First-principles data

PET-OMat-S (machine-learned potential) predicts that Ti2Ta2Ru5Ni [P4mm] (-1.2% uniaxial strain along [100]) has an E(ε) − E(0) of 1.566 meV/atom and a uniaxial stress (+ tensile, − compressive) of -2.800 GPa.

PET-MAD-S 1.6 (machine-learned potential) gives rhombohedral NbTaLi2O6 [R-3] (-1.5% (11-20) biaxial strain) an E(ε) − E(0) of 5.013 meV/atom and a mean in-plane normal stress in the tension-positive convention of -5.175 GPa.

PET-MAD-S 1.6 (machine-learned potential) gives rhombohedral Bi2Au4Ba [R-3m] (-1% (0001) biaxial strain) an E(ε) − E(0) of 1.747 meV/atom and a mean in-plane normal stress in the tension-positive convention of -1.016 GPa.

PET-MAD-S 1.6 (machine-learned potential) predicts that HfTiNb2N4 [Pmm2] (+0.75% biaxial strain in the (001) plane) has an E(ε) − E(0) of 1.661 meV/atom and a mean in-plane normal stress in the tension-positive convention of 3.270 GPa.

PET-MAD-S 1.6 (machine-learned potential) predicts that W4MoCAs4 [P3m1] (-2.25% biaxial strain in the (11-20) plane) has an E(ε) − E(0) of 18.84 meV/atom and a mean in-plane normal stress in the tension-positive convention of -8.969 GPa.

MACE-MPA-0 (machine-learned potential) gives Ta2O5 [Pbam] (+2.4% biaxial strain in the (010) plane) an E(ε) − E(0) of 4.818 meV/atom and a mean in-plane normal stress in the tension-positive convention of 1.724 GPa.

PET-OMAD-S (machine-learned potential) gives Pb2SSe [R-3m] (-1.2% biaxial strain in the (10-10) plane) an E(ε) − E(0) of 1.538 meV/atom and a mean in-plane normal stress in the tension-positive convention of -0.771 GPa.

DFT (PBEsol) gives tetragonal NbP [I4_1md] (-1.6% (100) biaxial strain) an E(ε) − E(0) of 7.990 meV/atom and a mean in-plane normal stress in the tension-positive convention of -5.151 GPa.

DFT (r2SCAN) gives an isolated sheet of TiHfS2Se2 (+2.4% uniaxial strain along the shortest lattice vector) an E(ε) − E(0) of 4.718 meV/atom and a uniaxial stress (tension positive) of 1.739 N/m.

GFN1-xTB (tight binding) predicts that Co3NiSi8 [Pm-3m] (-4.5% biaxial strain in the (110) plane, other dimensions held) has an E(ε) − E(0) of 67.00 meV/atom and a mean in-plane normal stress in the tension-positive convention of -19.92 GPa.

DFT (LDA) predicts that Bi6Te5Se [P3m1] (-3% biaxial strain in the (0001) plane) (remark: doubtful: it includes the strain energy of another functional's geometry) has an E(ε) − E(0) of 9.085 meV/atom.

optB88-vdW predicts that hexagonal ZrBr3 [P6_3/mcm] (+2.4% (11-20) biaxial strain) has an E(ε) − E(0) of 6.011 meV/atom and a mean in-plane normal stress in the tension-positive convention of 1.174 GPa.